PBEsol gives PtNi3 in R-3m, No. 166 (ISPIN = 1) a unit-cell parameter a of 2.599 angstrom, a c-axis length of 48.44 angstrom, a theoretical density of 13.05 g/cc and an average nearest-neighbor distance of 2.460 angstrom.
PBE gives Tl3AsSe3 in R3m, No. 160 (at 3 GPa) a computed minimum direct band gap of 0.263 eV. In the lab, Tl3AsSe3 (R3m) at ambient pressure shows a band gap of 1.3 eV.